DFT results

formula	system	theory	remark	result
amorphous In-Ga-O with In:Ga = 2:1	In atom (bonded to 6 O; 2.55 Å from the defect) at interstitial H (charge -1; as a hydroxyl; nearest metals In at 2.5 Å, In at 2.7 Å, In at 2.7 Å, In at 2.7 Å and In at 2.8 Å)	HSE06 on r²SCAN geometries	such values missed their lab check, which had only other elements; a learned potential made the glass; metals trap two of the electrons, and in HSE06 such forms are almost never as stable as charge +1; includes a lasting rearrangement of the glass	quadrupole coupling C_Q of ¹¹⁵In -166 MHz
amorphous In-Zn oxide (In:Zn = 5:1)	In atom (bonded to 6 O at 2.12 to 2.32 Å), defect-free, quenched sample 5	HSE06 on r²SCAN geometries	such values missed their lab check, which had only other elements; a learned potential made the glass	quadrupole coupling C_Q of ¹¹⁵In -152 MHz
amorphous In-Ga-Zn oxide (In:Ga:Zn = 4:1:1)	In atom (bonded to 6 O; 3.85 Å from the defect) at an O vacancy (charge 0; the missing O was bonded to 4 In; nearest metals In at 1.9 Å, In at 2.2 Å, In at 2.3 Å, In at 2.7 Å and In at 3.9 Å)	HSE06 on r²SCAN geometries	such values missed their lab check, which had only other elements; a learned potential made the glass	quadrupole coupling C_Q of ¹¹⁵In -209 MHz
non-crystalline In₂O₃	In atom (bonded to 6 O; 2.71 Å from the defect) at interstitial H (charge +1; as a hydroxyl; nearest metals In at 2.7 Å, In at 2.7 Å, In at 2.7 Å, In at 3.2 Å and In at 3.8 Å)	HSE06 on r²SCAN geometries	such values missed their lab check, which had only other elements; a learned potential made the glass; the structure isn't a minimum in HSE06	quadrupole coupling C_Q of ¹¹⁵In 150 MHz
amorphous In-Ga-Zn-O (In:Ga:Zn = 2:1:3)	In atom (bonded to 6 O; 3.78 Å from the defect) at an O vacancy (charge 0; the missing O was bonded to 1 Ga and 3 Zn; nearest metals Ga at 1.6 Å, Zn at 1.7 Å, Zn at 1.9 Å, Zn at 2.4 Å and Zn at 3.4 Å)	r²SCAN	such values missed their lab check, which had only other elements; a learned potential made the glass	quadrupole coupling C_Q of ¹¹⁵In -324 MHz; field-gradient asymmetry η 0.79
amorphous In-Zn oxide (In:Zn = 2:1)	In atom (bonded to 6 O; to 5 O without the defect; 3.46 Å from the defect) at an O vacancy (charge 0; the missing O was bonded to 1 In and 2 Zn; nearest metals Zn at 1.7 Å, In at 1.8 Å, Zn at 2.4 Å, In at 3.5 Å and In at 3.5 Å)	LAK on r²SCAN geometries	such values missed their lab check, which had only other elements; a learned potential made the glass; includes a lasting rearrangement of the glass	quadrupole coupling C_Q of ¹¹⁵In -266 MHz
amorphous In-Ga-Zn-O (In:Ga:Zn = 10:1:1)	In atom (bonded to 6 O at 2.07 to 2.38 Å), pristine, quenched model 5	HSE06 on r²SCAN geometries	such values missed their lab check, which had only other elements; a learned potential made the glass	quadrupole coupling C_Q of ¹¹⁵In 142 MHz
amorphous In-Ga-Zn-O (In:Ga:Zn = 3:1:1)	In atom (bonded to 6 O; 3.39 Å from the defect) at interstitial H (charge -1; as H on metal; nearest metals Zn at 1.7 Å, In at 1.8 Å, Zn at 2.8 Å, Ga at 3.1 Å and In at 3.2 Å)	HSE06 on r²SCAN geometries	such values missed their lab check, which had only other elements; a learned potential made the glass; usually not the lowest form at this charge	quadrupole coupling C_Q of ¹¹⁵In -175 MHz
amorphous In-Zn-O with In:Zn = 1:5	In atom (bonded to 5 O; 2.51 Å from the defect) at interstitial H (charge +1; as a hydroxyl; nearest metals Zn at 2.3 Å, Zn at 2.4 Å, In at 2.5 Å, In at 2.7 Å and Zn at 2.9 Å)	HSE06 on r²SCAN geometries	such values missed their lab check, which had only other elements; a learned potential made the glass	quadrupole coupling C_Q of ¹¹⁵In -190 MHz
amorphous In-Ga-Zn-O (In:Ga:Zn = 2:1:1)	In atom (neighbours O at 2.09, 2.13, 2.15, 2.19 and 2.22 Å; H at 1.83 Å; nearest metal Zn at 2.85 Å; 1.83 Å from the defect) at interstitial H (charge -1; as H on metal; nearest metals In at 1.8 Å, In at 1.9 Å, Zn at 2.7 Å, Zn at 3.0 Å and In at 3.2 Å)	LAK on r²SCAN geometries	such values missed their lab check, which had only other elements; a learned potential made the glass; usually not the lowest form at this charge	quadrupole coupling C_Q of ¹¹⁵In 181 MHz; field-gradient asymmetry η 0.32
amorphous In-Ga-O with In:Ga = 1:1	In atom (bonded to 5 O; 3.86 Å from the defect) at an O vacancy with one H 2.4 Å away (charge -1; as H on metal; the missing O was bonded to 1 In and 2 Ga; the metals nearest to the vacant site are Ga at 1.3 Å, In at 1.9 Å, Ga at 2.2 Å, Ga at 3.6 Å and In at 3.6 Å)	LAK on r²SCAN geometries	such values missed their lab check, which had only other elements; a learned potential made the glass; metals trap two of the electrons, and in HSE06 such forms are almost never as stable as charge +1	quadrupole coupling C_Q of ¹¹⁵In 220 MHz
amorphous In-Ga-Zn-O (In:Ga:Zn = 5:1:6)	In atom (bonded to 5 O; 3.44 Å from the defect) at interstitial H (charge +1; as a hydroxyl; nearest metals Zn at 2.4 Å, Ga at 2.6 Å, Zn at 2.6 Å, Zn at 2.7 Å and In at 2.8 Å)	LAK on r²SCAN geometries	such values missed their lab check, which had only other elements; a learned potential made the glass	quadrupole coupling C_Q of ¹¹⁵In 133 MHz
amorphous In-Ga-Zn-O (In:Ga:Zn = 3:2:1)	In atom (bonded to 6 O at 2.06 to 2.32 Å), pristine, quenched model 7	r²SCAN	such values missed their lab check, which had only other elements; a learned potential made the glass	quadrupole coupling C_Q of ¹¹⁵In 224 MHz; field-gradient asymmetry η 0.58
amorphous In-Ga-Zn-O (In:Ga:Zn = 2:3:1)	In atom (neighbours O at 2.07, 2.12, 2.20 and 2.23 Å; H at 1.78 Å; nearest metal Ga at 3.02 Å; 1.78 Å from the defect) at an O vacancy with one H 2.6 Å away (charge -1; as H on metal; the missing O was bonded to 3 In; the metals nearest to the vacant site are In at 1.5 Å, In at 2.0 Å, In at 2.3 Å, Ga at 3.1 Å and Zn at 3.2 Å)	r²SCAN	such values missed their lab check, which had only other elements; a learned potential made the glass; metals trap two of the electrons, and in HSE06 such forms are almost never as stable as charge +1	quadrupole coupling C_Q of ¹¹⁵In -339 MHz; field-gradient asymmetry η 0.47
amorphous In-Ga-O with In:Ga = 1:2	In atom (bonded to 5 O; 3.03 Å from the defect) at an O vacancy holding two H (charge +2; as one H on metal and a hydroxyl; the missing O was bonded to 1 In and 2 Ga; nearest metals Ga at 1.9 Å, In at 2.2 Å, Ga at 2.5 Å, Ga at 2.8 Å and Ga at 3.6 Å)	r²SCAN	such values missed their lab check, which had only other elements; a learned potential made the glass	quadrupole coupling C_Q of ¹¹⁵In 300 MHz; field-gradient asymmetry η 0.61
amorphous In-Zn-O with In:Zn = 1:2	In atom (bonded to 6 O; 3.50 Å from the defect) at an O vacancy holding two H (charge 0; as two H on metals; the missing O was bonded to 1 In and 3 Zn; nearest metals Zn at 1.8 Å, In at 1.8 Å, Zn at 2.2 Å, Zn at 2.7 Å and In at 3.2 Å)	HSE06 on r²SCAN geometries	such values missed their lab check, which had only other elements; a learned potential made the glass; the sign means little, as η is near 1	quadrupole coupling C_Q of ¹¹⁵In -111 MHz